Simulation summary

At the PBEsol (partly with r2SCAN force constants) + T-matrix level, a Zn-on-Si substitution in beta-SiC (charge -2) (remark: not checked against measurements; the defect's scattering is probably a little low; a charged defect's resonance can depend on the cell's size) shows a lowest resonant phonon-scattering frequency, sharp or broad, from the scattering phase shifts of 5.2 THz.